Calculated properties

crystal	system	theory	remark	impurity segregation energy at the most favourable site with respect to a substitutional lattice site in bulk RhAl (negative = exothermic) [eV]
Ge_Al at the Σ3 (112)[1-10] STGB in CsCl-type RhAl	solute coverage of one atom per 0.87 nm²	DFT (r2SCAN)	not checked against measurements	-0.54